- solid Ti(C4H12AsClN2)(NMe2)Cl3 (C4H12AsClN2 has SMILES CN(C)[As](Cl)N(C)C), molecular crystal in the P21/c structure, primitive cell of 4 formula units: r2SCAN+rVV10//rev-vdW-DF2 (remark: the same calculation in rev-vdW-DF2 missed its lab check on differences between like compounds) enthalpy of sublimation at 298 K 129.5 kJ/mol
- solid Mn(C5H4tBu)2, molecular crystal in the P21/c structure, primitive cell of 2 formula units: r2SCAN-D4//rev-vdW-DF2 (remark: the same calculation in rev-vdW-DF2 missed its lab check on differences between like compounds) enthalpy of sublimation at 298 K 91.5 kJ/mol
- sublimation Fe2(C4H14NSi2)4(s) → Fe2(C4H14NSi2)4(g) (C4H14NSi2 has SMILES C[SiH](C)[N-][SiH](C)C), molecular solid, P1̄, 1 f.u. per primitive cell: r2SCAN+rVV10//rev-vdW-DF2 (remark: the same calculation in rev-vdW-DF2 missed its lab check on differences between like compounds; the crystal's bond lengths may be wrong, to judge by measurements) enthalpy of sublimation at 298 K 162.5 kJ/mol